First-principles data

| Crystal | Space group | Method | Electron effective mass [m_e] |
|---|---|---|---|
| Pb2HgS2I2 | C2/m | r2SCAN+rVV10 | 0.40 |